Relaxed structures from a DFT study of N substituting for O at the (110) twin boundary in monoclinic HfO2

They can include metastable forms and reference structures, such as a clean host or a free molecule. Learned potentials proposed many of the starting structures, and made any amorphous part.

A periodic cell (108 Hf and 216 O atoms), relaxed in r2SCAN:
324
Lattice="9.7484 7.2311 0 -6.1364 7.2311 0 0 0 32.7046" pbc="T T T"
Hf 1.293 3.034 0.034
Hf 0.451 10.266 0.034
Hf 5.746 10.266 0.034
Hf -3.971 6.504 0.195
Hf 1.324 6.504 0.195
Hf 6.619 6.504 0.195
O 1.184 1.024 0.414
O 0.343 8.255 0.414
O 5.637 8.255 0.414
O -0.283 2.844 1.573
Hf -1.373 4.566 1.605
Hf 3.922 4.566 1.605
O -1.125 10.075 1.572
O 4.17 10.075 1.572
Hf 3.08 11.798 1.605
Hf -0.419 0.768 1.825
O 2.332 3.211 1.768
Hf -1.26 7.999 1.825
Hf 4.035 7.999 1.825
O 1.491 10.442 1.768
O 6.786 10.442 1.768
O -0.105 6.234 1.932
O 5.19 6.234 1.932
O -2.765 6.296 1.907
O 2.53 6.296 1.907
O 7.825 6.296 1.907
O 4.348 13.465 1.932
O 1.185 1.124 3.293
O 0.344 8.355 3.293
O 5.639 8.355 3.293
Hf -3.906 6.67 3.568
Hf 1.389 6.67 3.568
Hf 6.684 6.67 3.568
O -2.263 8.075 3.64
O 3.032 8.075 3.64
O 8.327 8.075 3.64
Hf 1.804 3.058 3.727
O -1.852 4.468 3.659
O 3.443 4.468 3.659
Hf 0.963 10.289 3.727
Hf 6.258 10.289 3.727
O 2.602 11.699 3.659
O 0.756 4.741 4.002
O 6.051 4.741 4.002
O 5.209 11.972 4.002
O 0.311 2.618 5.364
O 2.946 2.679 5.387
O -0.53 9.849 5.364
O 4.764 9.849 5.364
O 2.105 9.911 5.387
O 7.4 9.911 5.387
Hf -0.845 4.383 5.473
Hf 4.45 4.383 5.473
O -3.391 6.829 5.529
O 1.904 6.829 5.529
O 7.199 6.829 5.529
Hf 3.609 11.614 5.473
O -0.713 6.457 5.734
O 4.582 6.457 5.734
Hf -1.798 8.182 5.695
Hf 3.497 8.182 5.695
Hf 8.792 8.182 5.695
O 3.741 13.688 5.734
O 0.761 4.639 6.881
O 6.056 4.639 6.881
O 5.214 11.87 6.881
Hf 1.74 2.887 7.101
Hf 0.898 10.118 7.102
Hf 6.193 10.118 7.102
O -1.856 4.182 7.306
O 3.439 4.182 7.305
Hf -4.429 6.649 7.264
Hf 0.866 6.649 7.264
Hf 6.161 6.649 7.264
O 2.597 11.413 7.306
O 0.494 1.152 7.452
O -2.978 8.367 7.491
O -0.348 8.383 7.452
O 2.317 8.367 7.491
O 4.947 8.383 7.452
O 7.612 8.367 7.491
O -3.162 6.235 8.915
O -0.517 6.187 8.948
O 2.132 6.234 8.915
O 4.778 6.187 8.948
O 7.427 6.234 8.915
O 3.937 13.418 8.948
O 1.827 3.251 9.103
O 0.986 10.482 9.103
O 6.281 10.482 9.103
Hf -1.722 7.952 9.165
Hf 3.573 7.952 9.165
Hf 8.868 7.952 9.165
Hf -1.775 4.512 9.329
Hf 3.52 4.512 9.328
Hf 2.679 11.743 9.329
O -0.827 2.732 9.595
O -1.669 9.963 9.595
O 3.627 9.963 9.594
O 0.839 0.969 10.41
O -0.003 8.2 10.411
O 5.292 8.2 10.41
Hf -4.369 6.412 10.683
Hf 0.926 6.413 10.683
Hf 6.221 6.412 10.683
Hf 0.871 2.975 10.877
Hf 0.029 10.206 10.878
Hf 5.324 10.206 10.878
O -2.648 7.647 10.955
O 2.647 7.647 10.955
O 7.942 7.647 10.954
O -2.992 4.696 11.121
O -0.344 4.742 11.078
O 2.303 4.696 11.121
O 4.951 4.741 11.078
O 1.462 11.927 11.121
O 4.11 11.973 11.078
O 2.141 2.538 12.529
O 1.3 9.769 12.529
O 6.595 9.769 12.529
O -0.507 2.493 12.572
O -1.348 9.724 12.572
O 3.947 9.724 12.572
O -4.339 6.818 12.695
O 0.957 6.818 12.695
O 6.251 6.818 12.695
Hf -1.721 4.259 12.771
Hf 3.574 4.259 12.771
Hf 2.732 11.491 12.772
Hf -2.618 8.053 12.966
Hf 2.678 8.053 12.966
Hf 7.972 8.053 12.966
O -1.688 6.265 13.239
O 3.606 6.265 13.24
O 2.765 13.496 13.24
O -0.024 4.502 14.056
O 5.271 4.503 14.056
O 4.43 11.734 14.056
Hf 0.924 2.723 14.321
Hf 0.083 9.954 14.321
Hf 5.378 9.954 14.321
O -2.678 3.984 14.546
O 2.617 3.984 14.546
Hf -5.265 6.513 14.485
Hf 0.03 6.513 14.485
Hf 5.325 6.513 14.485
O 1.776 11.215 14.546
O -0.333 1.048 14.702
O -3.824 8.231 14.736
O 1.471 8.23 14.736
O 6.767 8.23 14.735
O -1.175 8.279 14.702
O 4.12 8.279 14.702
O -4.009 6.099 16.159
O -1.344 6.083 16.198
O 1.286 6.099 16.159
O 3.951 6.083 16.198
O 6.581 6.099 16.16
O 3.109 13.314 16.198
O 1.007 3.05 16.344
O 0.165 10.28 16.344
O 5.46 10.28 16.344
Hf -2.558 7.815 16.385
Hf 2.737 7.815 16.386
Hf 8.033 7.816 16.385
Hf -2.59 4.346 16.547
Hf 2.706 4.346 16.547
Hf 1.864 11.577 16.547
O -1.609 2.594 16.768
O -2.451 9.825 16.768
O 2.844 9.825 16.768
O -0.138 0.776 17.922
O -0.98 8.007 17.923
O 4.315 8.007 17.923
Hf -5.187 6.283 17.956
Hf 0.108 6.284 17.956
Hf 5.403 6.284 17.956
O -3.595 7.636 18.121
O 1.7 7.637 18.121
O 6.995 7.637 18.121
Hf -0.005 2.851 18.177
Hf -0.847 10.082 18.177
Hf 4.448 10.082 18.177
O -3.796 4.554 18.259
O -1.16 4.616 18.284
O 1.499 4.554 18.259
O 4.135 4.616 18.285
O 0.658 11.784 18.26
O 3.293 11.847 18.284
O -1.609 2.494 19.645
O -2.451 9.725 19.645
O 2.844 9.725 19.645
Hf -2.654 4.18 19.92
Hf 2.641 4.179 19.92
Hf 1.799 11.411 19.92
O 0.998 2.774 19.992
O -4.711 6.383 20.011
O 0.583 6.383 20.011
O 5.878 6.383 20.012
O 0.156 10.005 19.993
O 5.452 10.005 19.992
Hf -3.071 7.793 20.08
Hf 2.223 7.793 20.08
Hf 7.519 7.793 20.08
O -2.024 6.11 20.355
O 3.271 6.11 20.355
O 2.43 13.341 20.355
O -0.736 1.002 21.717
O -4.213 8.171 21.74
O -1.578 8.233 21.716
O 1.081 8.171 21.739
O 3.717 8.233 21.716
O 6.377 8.171 21.74
Hf -0.422 6.468 21.825
Hf 4.873 6.468 21.825
Hf 4.031 13.699 21.826
O -3.171 4.023 21.881
O 2.123 4.023 21.881
O 1.282 11.254 21.882
Hf 0.531 2.669 22.047
Hf -0.31 9.9 22.047
Hf 4.985 9.9 22.047
O -0.555 4.394 22.086
O 4.74 4.394 22.085
O 3.898 11.625 22.086
O -2.026 6.212 23.235
O 3.268 6.212 23.235
O 2.427 13.443 23.235
Hf -3.006 7.964 23.454
Hf 2.289 7.964 23.454
Hf 7.584 7.964 23.454
Hf -2.133 4.201 23.616
Hf 3.162 4.202 23.616
Hf 2.32 11.432 23.616
O -4.705 6.668 23.658
O 0.59 6.668 23.657
O 5.885 6.668 23.657
O -0.919 2.468 23.805
O 1.712 2.484 23.843
O -1.76 9.699 23.805
O 0.87 9.716 23.843
O 3.534 9.699 23.805
O 6.165 9.715 23.842
O -3.399 4.616 25.267
O 1.896 4.616 25.267
O -0.75 4.664 25.3
O 4.545 4.664 25.3
O 1.054 11.847 25.267
O 3.704 11.895 25.3
Hf 0.455 2.899 25.517
O -3.094 7.601 25.456
O 2.201 7.601 25.455
O 7.495 7.601 25.456
Hf -0.386 10.13 25.517
Hf 4.909 10.13 25.517
Hf -4.786 6.339 25.681
Hf 0.508 6.339 25.68
Hf 5.803 6.339 25.681
O 0.402 0.888 25.946
O -0.44 8.119 25.946
O 4.855 8.119 25.946
O -1.262 2.651 26.764
O -2.104 9.882 26.764
O 3.191 9.882 26.763
Hf -2.192 4.439 27.035
Hf 3.103 4.439 27.035
Hf 2.262 11.67 27.036
Hf -2.137 7.876 27.23
Hf 3.158 7.876 27.23
Hf 8.453 7.876 27.23
O 1.383 3.203 27.307
O 0.541 10.434 27.307
O 5.836 10.434 27.307
O -0.922 6.11 27.43
O 4.372 6.109 27.43
O 3.531 13.341 27.431
O -3.569 6.155 27.473
O 1.726 6.155 27.473
O 7.021 6.155 27.473
O 0.083 1.126 28.924
O -3.407 8.313 28.881
O 1.888 8.313 28.881
O 7.183 8.313 28.881
O -0.759 8.358 28.924
O 4.536 8.358 28.924
O -2.223 4.033 29.048
O 3.072 4.033 29.048
O 2.231 11.264 29.048
Hf -4.839 6.591 29.124
Hf 0.456 6.591 29.124
Hf 5.75 6.591 29.124
Hf 1.352 2.798 29.319
Hf 0.51 10.029 29.319
Hf 5.805 10.029 29.319
O 0.422 4.585 29.591
O 5.717 4.585 29.591
O 4.876 11.816 29.591
O -1.241 6.348 30.41
O 4.054 6.349 30.41
O 3.213 13.58 30.41
Hf -2.19 8.128 30.674
Hf 3.105 8.128 30.673
Hf 8.4 8.128 30.673
Hf -1.295 4.337 30.837
Hf 4 4.337 30.837
Hf 3.158 11.568 30.838
O -3.881 6.865 30.898
O 1.414 6.865 30.898
O 6.709 6.865 30.898
O -0.09 2.572 31.054
O 2.558 2.62 31.088
O -0.932 9.803 31.054
O 4.363 9.803 31.054
O 1.717 9.851 31.088
O 7.012 9.851 31.088
O -2.551 4.751 32.513
O 2.744 4.751 32.513
O 1.902 11.982 32.513
O 0.079 4.766 32.551
O 5.374 4.766 32.55
O 4.532 11.998 32.551
O -2.274 7.802 32.697
O 3.021 7.802 32.697
O 8.316 7.802 32.697

A periodic cell (108 Hf, 1 N and 215 O atoms, charge -1), relaxed in r2SCAN:
324
Lattice="9.7484 7.2311 0 -6.1364 7.2311 0 0 0 32.7046" pbc="T T T"
Hf -3.984 6.718 0.008
Hf 1.312 6.717 0.009
Hf 6.607 6.717 0.009
O 1.089 1.165 0.3
O 0.247 8.395 0.299
O 5.542 8.395 0.299
O -2.839 6.321 1.667
O -0.177 6.253 1.662
O 2.456 6.321 1.668
O 5.118 6.253 1.663
O 7.751 6.322 1.669
O 4.277 13.484 1.662
Hf -0.496 0.79 1.792
O 2.224 3.27 1.842
Hf -1.337 8.021 1.79
Hf 3.958 8.02 1.791
O 1.382 10.501 1.841
O 6.678 10.5 1.841
Hf -1.444 4.591 2.027
Hf 3.85 4.591 2.029
Hf 3.008 11.822 2.027
O -0.403 2.847 2.114
O -1.244 10.079 2.113
O 4.05 10.079 2.113
O 1.126 1.047 3.175
O 0.284 8.278 3.175
O 5.579 8.278 3.175
Hf -4.045 6.518 3.405
Hf 1.25 6.518 3.406
Hf 6.544 6.518 3.408
Hf 1.202 3.056 3.586
O -2.337 7.789 3.623
O 2.958 7.789 3.624
O 8.253 7.789 3.625
Hf 0.359 10.288 3.585
Hf 5.655 10.287 3.583
O -2.643 4.778 3.812
O -0.009 4.8 3.771
O 2.652 4.778 3.815
O 5.285 4.8 3.772
O 1.81 12.01 3.813
O 4.444 12.031 3.771
O 2.47 2.634 5.232
O 1.628 9.866 5.231
O 6.923 9.865 5.23
O -0.181 2.585 5.264
O -1.023 9.817 5.265
O 4.273 9.817 5.263
O -3.987 6.891 5.409
O 1.308 6.892 5.41
O 6.602 6.893 5.413
Hf -1.389 4.35 5.49
Hf 3.902 4.351 5.497
Hf 3.064 11.582 5.49
Hf -2.284 8.141 5.649
Hf 3.011 8.142 5.649
Hf 8.306 8.142 5.651
O -1.346 6.358 5.922
O 3.948 6.359 5.926
O 3.109 13.59 5.923
O 0.329 4.599 6.727
O 5.623 4.6 6.728
O 4.782 11.83 6.728
Hf 1.261 2.812 7.015
Hf 0.416 10.042 7.012
Hf 5.711 10.041 7.009
Hf -4.936 6.607 7.197
Hf 0.36 6.605 7.198
Hf 5.653 6.606 7.202
O -2.319 4.042 7.275
O 2.973 4.046 7.28
O 2.132 11.28 7.274
O -0.014 1.141 7.398
O -3.504 8.32 7.434
O 1.79 8.325 7.435
O 7.087 8.324 7.439
O -0.855 8.37 7.394
O 4.44 8.372 7.396
O -3.676 6.164 8.849
O 1.623 6.167 8.846
O -1.025 6.121 8.886
O 4.267 6.127 8.895
O 6.913 6.17 8.854
O 3.426 13.364 8.891
O 1.283 3.195 9.026
O 0.443 10.437 9.02
O 5.74 10.432 9.02
Hf -2.238 7.888 9.096
Hf 3.051 7.887 9.097
Hf 8.35 7.894 9.101
Hf -2.294 4.448 9.295
Hf 2.996 4.448 9.314
Hf 2.154 11.683 9.294
O -2.2 9.895 9.539
O 3.096 9.899 9.542
O -1.353 2.669 9.553
O 0.268 0.898 10.427
O -0.571 8.124 10.401
O 4.718 8.127 10.418
Hf -4.901 6.351 10.647
Hf 0.401 6.344 10.65
Hf 5.686 6.348 10.661
Hf 0.348 2.927 10.836
O -3.23 7.636 10.85
O 2.057 7.652 10.847
Hf -0.507 10.145 10.827
Hf 4.79 10.149 10.817
O 7.358 7.646 10.855
O -3.51 4.624 11.049
O -0.872 4.677 11.025
O 4.428 4.675 11.026
O 0.947 11.863 11.05
O 3.586 11.909 11.016
O 1.779 4.625 11.051
O -1.045 2.536 12.545
O 1.583 2.526 12.538
O -1.887 9.726 12.497
O 0.737 9.769 12.507
O 3.412 9.764 12.531
O 6.03 9.755 12.506
Hf -2.286 4.226 12.728
O -4.771 6.606 12.671
O 0.51 6.621 12.664
O 5.822 6.621 12.681
Hf 2.173 11.45 12.723
Hf 3.05 4.23 12.8
Hf -3.091 7.968 12.851
Hf 2.189 7.978 12.855
Hf 7.492 7.962 12.857
O 3.208 6.254 13.028
O -2.082 6.227 13.056
O 2.371 13.455 13.055
Hf 0.425 2.696 14.339
Hf 4.886 9.904 14.327
Hf -0.451 9.959 14.345
O -3.411 4.168 14.428
O 1.781 4.256 14.42
O 1.086 11.37 14.442
O 3.666 11.591 14.447
N 4.412 4.333 14.524
O -0.845 4.351 14.479
Hf 4.747 6.438 14.528
Hf -0.512 6.489 14.517
O -4.31 8.178 14.514
O 0.981 8.16 14.512
O 6.292 8.21 14.521
Hf 3.943 13.71 14.51
O -0.822 1.001 14.559
O -1.673 8.24 14.567
O 3.61 8.255 14.566
O -2.15 6.192 15.954
O 3.138 6.234 16
O 2.312 13.418 15.953
Hf 2.822 4.208 16.209
Hf -3.173 7.899 16.206
Hf 2.103 7.93 16.207
Hf 7.425 7.895 16.202
O 1.204 2.646 16.325
Hf -2.543 4.202 16.293
O -4.839 6.526 16.334
O 5.761 6.55 16.338
O 0.437 6.557 16.345
Hf 1.906 11.431 16.316
O 0.353 9.862 16.365
O 5.631 9.896 16.351
O -1.452 2.519 16.617
O 2.999 9.761 16.639
O -2.308 9.715 16.686
O -3.708 4.594 17.977
O 1.595 4.596 17.953
O -1.078 4.662 17.991
O 4.228 4.66 18
O 0.742 11.826 17.979
O 3.372 11.899 18.007
Hf 0.108 2.905 18.099
Hf -0.756 10.114 18.127
Hf 4.543 10.129 18.126
O -3.485 7.631 18.193
O 1.797 7.664 18.199
O 7.104 7.651 18.189
Hf -5.121 6.325 18.377
Hf 0.184 6.315 18.372
Hf 5.465 6.327 18.369
O 0.003 0.852 18.502
O -0.84 8.071 18.535
O 4.452 8.085 18.517
O -1.541 2.647 19.506
O -2.39 9.87 19.528
O 2.905 9.88 19.522
Hf -2.512 4.398 19.719
Hf 2.778 4.401 19.693
Hf 1.934 11.636 19.727
Hf -2.465 7.862 19.919
Hf 2.824 7.868 19.917
Hf 8.125 7.876 19.913
O 1.068 3.142 19.951
O 0.227 10.376 19.97
O 5.524 10.373 19.965
O -1.261 6.099 20.129
O 4.03 6.112 20.119
O 3.19 13.347 20.125
O -3.921 6.126 20.167
O 1.38 6.128 20.164
O 6.669 6.133 20.16
O -0.255 1.104 21.616
O -3.75 8.28 21.575
O -1.097 8.329 21.622
O 1.545 8.283 21.575
O 4.198 8.334 21.619
O 6.842 8.283 21.571
O -2.577 4.01 21.744
O 2.714 4.018 21.735
O 1.871 11.25 21.749
Hf -5.186 6.565 21.818
Hf 0.11 6.561 21.815
Hf 5.402 6.564 21.813
Hf 1.01 2.784 21.966
Hf 0.162 10.01 21.977
Hf 5.459 10.011 21.976
O 0.069 4.558 22.284
O 5.362 4.56 22.283
O 4.521 11.79 22.284
O -1.619 6.315 23.073
O 3.675 6.318 23.07
O 2.835 13.55 23.074
Hf -2.546 8.104 23.339
Hf 2.749 8.106 23.339
Hf 8.044 8.107 23.337
Hf -1.654 4.311 23.525
Hf 3.636 4.312 23.516
Hf 2.799 11.544 23.527
O -4.268 6.872 23.619
O 1.026 6.873 23.617
O 6.32 6.875 23.615
O -0.443 2.544 23.748
O -1.285 9.776 23.747
O 4.01 9.777 23.749
O 2.207 2.593 23.777
O 1.365 9.824 23.783
O 6.66 9.823 23.782
O -2.927 4.745 25.193
O 2.367 4.745 25.19
O -0.281 4.79 25.243
O 5.013 4.791 25.242
O 1.526 11.978 25.192
O 4.173 12.021 25.244
Hf 0.931 3.026 25.419
O -2.589 7.703 25.362
O 2.707 7.702 25.362
O 8.001 7.703 25.361
Hf 0.088 10.258 25.422
Hf 5.385 10.257 25.423
Hf -4.31 6.466 25.622
Hf 0.984 6.466 25.621
Hf 6.279 6.466 25.619
O 0.893 1.018 25.903
O 0.051 8.249 25.903
O 5.346 8.249 25.904
O -0.753 2.786 26.746
O -1.594 10.018 26.747
O 3.7 10.018 26.747
Hf -1.717 4.56 26.981
Hf 3.577 4.56 26.979
Hf 2.736 11.791 26.982
Hf 8.923 8.002 27.149
O 1.899 3.282 27.199
Hf -1.666 8.001 27.15
Hf 3.629 8.001 27.15
O 1.057 10.514 27.201
O 6.352 10.513 27.201
O -0.468 6.238 27.37
O 4.827 6.238 27.37
O -3.116 6.284 27.399
O 2.179 6.284 27.398
O 7.473 6.284 27.397
O 3.986 13.469 27.371
O -2.921 8.399 28.838
O 2.374 8.399 28.838
O 7.669 8.399 28.837
O 0.547 1.177 28.877
O -0.294 8.408 28.878
O 5 8.408 28.877
O -1.839 4.263 29.017
O 3.456 4.263 29.015
Hf -4.373 6.691 29.049
Hf 0.922 6.69 29.049
Hf 6.217 6.69 29.048
O 2.614 11.495 29.017
Hf 1.77 2.941 29.195
Hf 0.928 10.172 29.197
Hf 6.223 10.172 29.197
O 0.77 4.68 29.415
O 6.065 4.68 29.416
O 5.223 11.912 29.416
Hf -1.77 8.22 30.645
Hf 3.524 8.22 30.645
Hf 8.819 8.22 30.645
O -0.624 6.521 30.682
O 4.67 6.521 30.681
O 3.83 13.752 30.682
Hf -0.82 4.425 30.849
Hf 4.474 4.425 30.849
O -3.315 6.82 30.784
O 1.979 6.82 30.783
O 7.274 6.82 30.783
Hf 3.634 11.657 30.849
O 0.329 2.665 30.934
O 2.968 2.719 30.894
O -0.513 9.896 30.934
O 2.126 9.95 30.895
O 4.782 9.896 30.934
O 7.421 9.949 30.895
O 0.797 4.756 32.302
O 6.092 4.756 32.301
O 5.25 11.987 32.302
Hf 1.828 3.062 32.568
Hf 0.985 10.294 32.567
Hf 6.28 10.293 32.567
O -1.806 4.432 32.672
O 3.489 4.432 32.673
O -2.371 8.18 32.691
O 2.924 8.178 32.691
O 8.22 8.178 32.691
O 2.646 11.664 32.673

A periodic cell (108 Hf, 1 N and 215 O atoms, charge -1), relaxed in r2SCAN:
324
Lattice="9.7484 7.2311 0 -6.1364 7.2311 0 0 0 32.7046" pbc="T T T"
O -1.841 4.426 0.023
O 3.454 4.426 0.023
O -2.27 8.049 0.043
O 3.026 8.049 0.043
O 8.32 8.048 0.043
O 2.612 11.658 0.023
Hf -3.909 6.637 0.111
Hf 1.387 6.637 0.111
Hf 6.682 6.637 0.111
O 1.18 1.089 0.381
O 0.339 8.32 0.38
O 5.634 8.32 0.381
O -0.109 6.199 1.743
O 5.186 6.199 1.743
O 4.345 13.43 1.742
O -2.767 6.257 1.768
O 2.528 6.257 1.768
O 7.822 6.258 1.769
Hf -0.422 0.732 1.859
O 2.333 3.172 1.913
Hf -1.263 7.963 1.858
Hf 4.032 7.963 1.858
O 1.492 10.404 1.913
O 6.787 10.403 1.913
O -0.284 2.807 2.106
Hf -1.372 4.53 2.08
Hf 3.922 4.53 2.081
O -1.125 10.038 2.106
O 4.17 10.038 2.106
Hf 3.081 11.761 2.081
O 1.183 0.987 3.26
O 0.342 8.218 3.26
O 5.637 8.218 3.261
Hf -3.972 6.467 3.486
Hf 1.323 6.467 3.486
Hf 6.617 6.467 3.488
Hf 5.744 10.229 3.65
Hf 1.29 2.998 3.65
O -2.275 7.763 3.683
O 3.02 7.764 3.683
O 8.314 7.764 3.684
Hf 0.449 10.229 3.651
O 0.076 4.73 3.826
O 5.371 4.731 3.827
O 4.53 11.962 3.826
O -2.555 4.714 3.87
O 2.74 4.715 3.87
O 1.899 11.946 3.871
O -0.096 2.534 5.321
O 2.555 2.579 5.291
O -0.937 9.766 5.321
O 1.713 9.812 5.292
O 4.358 9.767 5.321
O 7.007 9.812 5.294
O -3.882 6.822 5.482
O 1.412 6.826 5.482
O 6.706 6.825 5.485
Hf -1.3 4.299 5.551
Hf 3.994 4.299 5.552
Hf 3.153 11.53 5.55
Hf -2.192 8.09 5.714
Hf 3.103 8.091 5.715
Hf 8.397 8.09 5.715
O -1.243 6.31 5.963
O 4.051 6.311 5.965
O 3.212 13.542 5.964
O 0.419 4.546 6.783
O 5.711 4.547 6.789
O 4.87 11.777 6.79
Hf 1.349 2.76 7.069
Hf 0.507 9.991 7.071
Hf 5.803 9.991 7.071
O -2.226 3.997 7.332
O 3.067 3.994 7.331
Hf -4.844 6.553 7.264
Hf 0.453 6.553 7.263
Hf 5.744 6.554 7.269
O 2.221 11.233 7.328
O 0.078 1.087 7.449
O -0.764 8.317 7.448
O 4.534 8.321 7.447
O -3.413 8.271 7.493
O 1.884 8.275 7.495
O 7.18 8.274 7.498
O -3.577 6.114 8.907
O -0.928 6.068 8.94
O 1.721 6.109 8.897
O 4.361 6.076 8.943
O 7.01 6.12 8.91
O 3.523 13.304 8.945
O 1.379 3.153 9.071
O 0.545 10.386 9.072
O 5.841 10.388 9.077
Hf -2.146 7.837 9.157
Hf 3.148 7.838 9.161
Hf 8.447 7.84 9.159
Hf -2.194 4.399 9.355
Hf 3.099 4.396 9.356
Hf 2.26 11.632 9.352
O -1.26 2.615 9.608
O -2.113 9.837 9.6
O 3.202 9.852 9.598
O 0.394 0.847 10.435
O -0.463 8.078 10.425
O 4.84 8.077 10.447
Hf -4.792 6.3 10.711
Hf 0.5 6.305 10.702
Hf 5.796 6.298 10.718
Hf 0.454 2.863 10.876
O -3.103 7.562 10.925
O 2.151 7.607 10.893
O 7.487 7.578 10.92
Hf -0.392 10.088 10.872
Hf 4.903 10.091 10.874
O 4.555 4.607 11.049
O -3.404 4.579 11.113
O -0.763 4.626 11.078
O 1.882 4.566 11.103
O 1.065 11.817 11.1
O 3.701 11.855 11.078
O 1.682 2.422 12.543
O 0.848 9.733 12.541
O 6.164 9.684 12.537
O -0.927 2.442 12.579
O -1.751 9.661 12.579
O 3.541 9.671 12.583
O -4.705 6.62 12.726
O 0.544 6.642 12.706
O 5.959 6.584 12.73
Hf -2.142 4.17 12.774
Hf 3.167 4.23 12.79
Hf 2.311 11.386 12.774
Hf -3.01 7.949 12.927
Hf 2.307 7.886 12.925
Hf 7.592 7.918 12.93
N 3.307 6.197 13.116
O 2.45 13.403 13.139
O -2.043 6.18 13.156
Hf 0.528 2.628 14.336
O -0.568 4.355 14.319
Hf -0.311 9.858 14.331
Hf 4.982 9.857 14.338
O 3.883 11.581 14.335
O 4.718 4.325 14.398
O -3.181 3.993 14.508
O 2.104 3.971 14.513
Hf 4.825 6.43 14.508
O 1.276 11.222 14.513
Hf -0.431 6.438 14.552
O -4.222 8.126 14.636
O 1.066 8.126 14.627
O 6.37 8.147 14.619
Hf 4.028 13.657 14.559
O -0.743 0.96 14.662
O -1.592 8.2 14.674
O 3.712 8.243 14.733
O -2.041 6.077 16.03
O 2.415 13.31 16.029
O 3.253 6.083 16.075
Hf -3.08 7.765 16.294
Hf 2.213 7.774 16.286
Hf 7.495 7.758 16.287
O 1.032 2.705 16.406
Hf 2.678 4.136 16.448
O -4.731 6.373 16.389
O 0.557 6.378 16.383
O 5.859 6.392 16.396
O 0.197 9.935 16.409
O 5.481 9.958 16.408
Hf -2.633 4.135 16.46
Hf 1.819 11.368 16.461
O -1.582 2.453 16.745
O -2.419 9.678 16.764
O 2.865 9.694 16.784
O -3.773 4.524 18.125
O 1.525 4.518 18.113
O -1.14 4.586 18.105
O 4.162 4.58 18.116
O 0.678 11.751 18.123
O 3.311 11.828 18.114
Hf 0.019 2.821 18.203
Hf -0.821 10.049 18.208
Hf 4.467 10.057 18.213
O -3.55 7.582 18.269
O 1.741 7.59 18.268
O 7.043 7.592 18.268
Hf -5.163 6.254 18.438
Hf 0.135 6.252 18.427
Hf 5.424 6.259 18.413
O -0.087 0.756 18.519
O -0.933 7.981 18.517
O 4.365 7.994 18.526
O -1.594 2.565 19.623
O -2.434 9.791 19.629
O 2.861 9.801 19.635
Hf -2.566 4.318 19.837
Hf 2.73 4.318 19.83
Hf 1.883 11.553 19.837
O 1.023 3.033 20.048
Hf -2.53 7.784 20.002
Hf 2.763 7.787 19.998
Hf 8.057 7.786 20.001
O 0.184 10.26 20.053
O 5.477 10.267 20.055
O -1.322 6.044 20.206
O 3.967 6.048 20.207
O -3.985 6.066 20.24
O 1.309 6.063 20.234
O 6.604 6.067 20.233
O 3.131 13.28 20.21
O -0.312 1.02 21.698
O -3.803 8.2 21.659
O -1.153 8.248 21.698
O 1.492 8.199 21.658
O 4.142 8.25 21.7
O 6.786 8.202 21.657
O -2.65 3.948 21.846
O 2.644 3.949 21.842
O 1.799 11.185 21.847
Hf -5.244 6.484 21.902
Hf 0.052 6.482 21.898
Hf 5.345 6.483 21.894
Hf 0.948 2.695 22.061
Hf 0.105 9.925 22.065
Hf 5.4 9.925 22.065
O 0.003 4.474 22.349
O 5.296 4.474 22.346
O 4.456 11.706 22.35
O -1.667 6.235 23.158
O 3.626 6.235 23.157
O 2.786 13.468 23.16
Hf -2.597 8.023 23.421
Hf 2.698 8.022 23.42
Hf 7.992 8.024 23.42
Hf -1.702 4.23 23.616
Hf 3.592 4.23 23.613
Hf 2.751 11.461 23.616
O -4.317 6.788 23.698
O 0.977 6.787 23.697
O 6.271 6.787 23.695
O -0.489 2.463 23.826
O -1.331 9.694 23.825
O 3.963 9.695 23.826
O 2.16 2.507 23.864
O 1.319 9.738 23.866
O 6.613 9.738 23.866
O -2.974 4.666 25.272
O -0.325 4.71 25.319
O 2.321 4.665 25.271
O 4.969 4.71 25.318
O 1.479 11.897 25.271
O 4.128 11.942 25.32
O -2.631 7.618 25.439
O 2.663 7.617 25.438
O 7.957 7.618 25.438
Hf 0.888 2.944 25.507
Hf 0.046 10.175 25.508
Hf 5.341 10.175 25.508
Hf -4.352 6.383 25.704
Hf 0.943 6.383 25.703
Hf 6.237 6.383 25.701
O 0.854 0.938 25.982
O 0.013 8.169 25.982
O 5.307 8.169 25.982
O -0.807 2.702 26.803
O -1.649 9.933 26.803
O 3.646 9.933 26.804
Hf -1.759 4.48 27.06
Hf 3.536 4.48 27.059
Hf 2.694 11.711 27.06
Hf -1.707 7.921 27.224
Hf 3.588 7.921 27.224
Hf 8.883 7.921 27.224
O 1.847 3.215 27.285
O 1.005 10.446 27.285
O 6.3 10.446 27.285
O -0.504 6.156 27.445
O 4.791 6.156 27.444
O 3.949 13.387 27.445
O -3.149 6.202 27.477
O 2.146 6.202 27.476
O 7.44 6.202 27.476
O 0.509 1.117 28.94
O -2.963 8.333 28.901
O -0.332 8.348 28.94
O 2.331 8.333 28.901
O 4.962 8.348 28.94
O 7.626 8.333 28.9
O -1.849 4.155 29.087
O 3.446 4.155 29.086
Hf -4.415 6.616 29.124
Hf 0.88 6.616 29.123
Hf 6.175 6.616 29.123
O 2.605 11.387 29.086
Hf 1.75 2.856 29.284
Hf 0.908 10.087 29.285
Hf 6.203 10.087 29.285
O 0.767 4.605 29.503
O 6.062 4.605 29.503
O 5.221 11.836 29.503
O -0.694 6.426 30.666
O 4.6 6.426 30.665
Hf -1.788 8.147 30.697
Hf 3.507 8.147 30.697
Hf 8.802 8.147 30.697
O 3.759 13.657 30.666
Hf -0.836 4.349 30.916
Hf 4.458 4.35 30.916
O -3.373 6.786 30.857
O 1.922 6.786 30.857
O 7.216 6.786 30.857
Hf 3.617 11.581 30.916
O 0.317 2.586 31.021
O 2.953 2.644 30.998
O -0.525 9.817 31.021
O 4.77 9.817 31.021
O 2.111 9.876 30.998
O 7.406 9.875 30.998
O 0.767 4.704 32.382
O 6.062 4.704 32.382
O 5.221 11.935 32.382
Hf 1.812 3.02 32.66
Hf 0.971 10.251 32.66
Hf 6.265 10.251 32.66
